{"compound": "CdSn", "space_group": "#221", "method": "PBEsol+SOC", "density of states within about 0.2 eV of the Fermi level [states/eV per atom]": 0.487, "mean Fermi velocity [10⁵ m/s]": 11.79}
{"compound": "CaSnN2", "space_group": "#129", "method": "PET-MAD-S 1.6 (machine-learned potential)", "remark": "without LO-TO splitting", "highest zone-center phonon frequency [cm⁻¹]": 737}